Computed values

Q: What does DD-PBE0 on HSE06 geometries give for F on O's site next to Sc on Mg's site in MgO in Fm-3m (charge 0, spin 1, about Cs symmetry, nucleus: Sc with 5 O at 2.19 to 2.26 Å and 1 F at 2.34 Å, part of the defect and with the most spin) (remark: transition-metal guests' couplings missed their lab check; the ground state is unsure; the orbital term is left out, and may be large)?
A: The isotropic ⁴⁵Sc hyperfine coupling constant A_iso is 77.8 MHz and the b(⁴⁵Sc) (where A∥ = a + 2b) is -19.6 MHz.